First-principles data

According to HSE, Zn3InAlSe6 [R3] (+3% biaxial strain in the (0001) plane, other dimensions held) has an energy at which optical absorption first reaches 10 per micrometre of 3.596 eV, a 589 nm reflectivity of 19.25 %, a real part of the complex refractive index at 589 nm of 2.563, a k at 589 nm of 0.005, a real part of the complex refractive index at 193 nm of 2.273 and a k at 193 nm of 1.508.
According to MS1, NbV2P [Cmcm] (remark: doubtful: it includes the strain energy of another functional's geometry) has a heat of formation of -0.72 eV/atom.
At the HSE level, Ruddlesden-Popper Ba4Zr3S10 [I4/mmm] (+3% uniaxial strain along [110], other dimensions held) shows a computed lowest direct bandgap of 1.579 eV, an energy relative to the unstrained structure of 8.048 meV/atom and a uniaxial stress σ (positive in tension) of 3.173 GPa.
According to PET-OMAD-S (machine-learned potential), trigonal La2Al2Pb3Ge (lanthanum aluminum lead germanide) [P3m1] (-1.6% uniaxial strain along [11-20]) has an energy relative to the unstrained structure of 0.559 meV/atom and a uniaxial stress σ (positive in tension) of -0.320 GPa.